Simulation summary

Formula & Symmetry & Theory & Result \\
\hline
anti-Ruddlesden-Popper Ba4Sb2O & I4/mmm & r²SCAN+rVV10 & stiffness matrix element C$_{11}$ 78.9 GPa; stiffness matrix element C$_{12}$ 21.9 GPa; stiffness matrix element C$_{13}$ 22.4 GPa; stiffness matrix element C$_{33}$ 66.5 GPa; stiffness matrix element C$_{44}$ 19.7 GPa; stiffness matrix element C$_{66}$ 26.1 GPa \\
Fe4ZnGe & C2/m & r2SCAN & shortest Fe–Fe distance 2.46 Å; first-neighbor distance r(Fe–Ge) 2.52 Å; first-neighbor distance r(Fe–Zn) 2.53 Å \\
La2InGe2 & P4/mbm & r2SCAN & interband contribution to ε$_2$ at 0.5 eV 18; interband contribution to ε$_2$ at 0.75 eV 21; interband contribution to ε$_2$ at 1 eV 27; interband contribution to ε$_2$ at 1.25 eV 36; interband contribution to ε$_2$ at 1.5 eV 30; interband contribution to ε$_2$ at 2 eV 23 \\
Mg$_2$Pd$_3$Au$_3$ intermetallic & Pmmm & r2SCAN & volume per atom 16.1 Å³/atom \\
potassium sodium vanadium iodide K$_3$Na$_3$VI$_8$ & R$\bar{3}$m & r²SCAN+U+rVV10 & avg. Bader vol. (K) 22.5 Å³; avg. Bader vol. (Na) 10.3 Å³; avg. Bader vol. (V) 14.2 Å³; avg. Bader vol. (I) 54.6 Å³ \\
MnGa$_3$ intermetallic & Pnma & r2SCAN & Mn 3d partial density of states at the Fermi level per eV per Mn atom 0.69; Ga 4s partial density of states at the Fermi level per eV per Ga atom 0.033; Ga 4p partial density of states at the Fermi level per eV per Ga atom 0.16 \\
potassium praseodymium holmium selenide K$_3$Pr$_2$HoSe$_6$ & C2/m & r²SCAN+rVV10 & ΔH$_f$ -2.03 eV/atom \\
Cu2CdSiTe2S2 & Fmm2 & r2SCAN & first-neighbor distance r(Si–S) 2.18 Å; first-neighbor distance r(Cu–S) 2.33 Å; first-neighbor distance r(Si–Te) 2.51 Å; first-neighbor distance r(Cd–S) 2.65 Å \\
Ca$_8$MgAu$_2$ intermetallic & C2/m & r2SCAN & gold 5d occupation number per atom 9.8; normalized first moment of the occupied Au 5d projected density of states about E$_F$ -4.89 eV \\
La2IrPt & P-3m1 & r2SCAN & first-neighbor distance r(Ir–Pt) 2.86 Å; first-neighbor distance r(La–Ir) 2.97 Å \\
ScZrAu$_6$ intermetallic & Pmm2 & r2SCAN & avg. Bader vol. (Sc) 10.3 Å³; avg. Bader vol. (Zr) 12.9 Å³; avg. Bader vol. (Au) 20.3 Å³ \\
MgH$_4$S$_2$I$_2$ & Cmm2 & r²SCAN+rVV10 & energy spacing of the two uppermost valence bands 0.13 eV \\
Rb$_2$GeSe$_3$ & C2/m & r²SCAN+rVV10 & hull distance 0.0 meV/atom; cohesion energy 3.33 eV/atom; calculated density 3.96 g/cm³ \\
barium cadmium iridium oxide Ba$_3$CdIrO$_6$ & R$\bar{3}$c & r2SCAN & first-neighbor distance r(Ir–O) 2.04 Å; first-neighbor distance r(Cd–O) 2.36 Å; first-neighbor distance r(Ba–O) 2.69 Å \\
scandium rhodium arsenide Sc$_6$RhAs$_2$ & P$\bar{6}$2m & r2SCAN & Rh magnetic moment 0.15 μB \\
LaB2O4F & Pbca & r²SCAN with spin–orbit coupling & valence-band spin-splitting energy 0.00 meV; spin-splitting parameter α of the valence band 0.00 eV Å; spin splitting of the conduction band 0.00 meV; linear spin-splitting coefficient of the conduction band 0.00 eV Å \\